1. Y2O2Se (P-3m1), temperature: 300, mass of: Y, mass: 232.0: Boltzmann equation in r²SCAN, with Y's mass set to 232 directionally averaged κL at 300 K from the r2SCAN phonon BTE with one element's mass altered 12.62 W/(m K), r2SCAN Boltzmann-transport lattice thermal conductivity κl along the best-conducting direction at 300 K after mass substitution on one element 14.38 W/(m K), lattice thermal conductivity along the least conductive direction at 300 K (BTE, r2SCAN, one element's atomic mass modified) 9.11 W/(m K), ratio of κph along the most conductive direction to that along the least conductive at 300 K with one element assigned a different mass (Boltzmann transport, r²SCAN meta-GGA) 1.58, isotopically pure average lattice thermal conductivity at 300 K (r2SCAN, BTE, one element's mass changed) 12.77 W/(m K), mean relative phonon linewidth at 300 K (BTE, r2SCAN, one element's mass changed) 0.88 %